Calculated properties

Crystal  Symmetry  System  Theory  Remark  Result
trigonal Ti3TaTl2C2  #156  external pressure of 6 GPa  r2SCAN  -  length of lattice vector a 3.120 angstrom; c lattice constant 14.03 angstrom; mass density 10.63 g/cm³; mean NN distance 2.331 angstrom; shortest center-to-vertex distance in the C coordination polyhedron 2.105 angstrom; longest C–X distance (X = first-shell neighbor) 2.179 angstrom
hexagonal Zn3S2Se  #186  -  PBEsol  -  length of lattice vector a 3.848 angstrom; c lattice constant 18.97 angstrom; mass density 4.630 g/cm³; mean NN distance 2.340 angstrom; shortest center-to-vertex distance in the S coordination polyhedron 2.318 angstrom; longest S–X distance (X = first-shell neighbor) 2.344 angstrom
rhombohedral YZnPTe  #166  -  LDA  -  theoretical bandgap energy 0.00 eV
rhombohedral Sc2SiSe  #166  -  r2SCAN  -  mass density 3.946 g/cm³; mean NN distance 2.721 angstrom; length of lattice vector a 3.852 angstrom; c lattice constant 19.35 angstrom; average distance from the Se site to its 6 nearest neighbors 2.802 angstrom
monoclinic VBr3  #12  AFM, alternating (001) planes  r2SCAN  doubtful: it includes the strain energy of another functional's geometry  energy difference E − EFM (reference initialized as FM) 0.14 meV per V atom
In2AsPS6  Pmmn  -  optPBE-vdW  -  theoretical bandgap energy 0.91 eV
cubic Ta3NbFe4Co4Ga4  #215  external pressure of 6 GPa  PBEsol  -  volume 12.3 Å^3/atom
hexagonal TaTiIr6  #187  -  MACE-MPA-0 (machine-learned potential)  without LO-TO splitting  highest Γ-point phonon frequency 193 cm-1
tetragonal CdGa2GeAs4  #121  -  r2SCAN-L  doubtful: the gap is so narrow that the bands may be inverted  conduction-band effective mass 0.02 mₑ
rhombohedral V3Mo2  #166  -  LDA  -  D(E) averaged from about 0.2 eV below to about 0.2 eV above EF 0.854 states/eV per atom
rhombohedral V4IrNi3  #166  external pressure of 3 GPa  r2SCAN  doubtful  theoretical bandgap energy 0.00 eV
HfZr3STe7  P3m1  at 1.5 GPa  r2SCAN+D3(BJ)  -  D(E) averaged from about 0.4 eV below to about 0.4 eV above EF 0.268 states/eV per atom